Simulation summary

Q: What does DFT (PBE) give for HfSnTe4 (I-4) (biaxially strained by -1.2% in the (001) plane) (remark: doubtful: the gap is so narrow that the bands may be inverted)?
A: The effective mass of electrons is 0.58 m0.

Q: What does DFT (PBEsol) give for InGaScAlO6 (Cm)?
A: The effective mass of electrons is 0.34 m0.